crystal	system	theory	remark	lg of the substrate-to-substrate uptake rate ratio, Co(0001) divided by SiOCH, T = 250 °C	lg of the substrate-to-substrate uptake rate ratio, Co(0001) divided by SiOCH, T = 350 °C
uncovered Co(0001) compared with a SiOCH surrogate, methylated amorphous SiO2 carrying 2.8 Si-bound CH3 and 1.4 OH per nm²	initial uptake of bis(ethylcyclopentadienyl)ruthenium after the inhibitor butanal (100 Pa; a full layer wherever it stays), 10 Pa precursor partial pressure	transition-state theory on optB88-vdW//r2SCAN+rVV10 (no better than guessing on published processes)	r2SCAN+rVV10 missed its lab check on sticking probabilities; first steps on ideal surfaces, not a film's selectivity; one patch of a glass that a learned potential made; the slab may have a lower form; this approach missed its lab check on selectivity; uptake on Co(0001) is rough; uptake on SiOCH may be too high	-25.0	-21.8